First-principles data

Calculations on cubic CsPbCl3 in Pm-3m with rev-vdW-DF2 yield a unit-cell edge length a of 5.656 Å. Experiment gives CsPbCl3 (Pm-3m) a = 5.599 Å (cubic perovskite, above 47 C).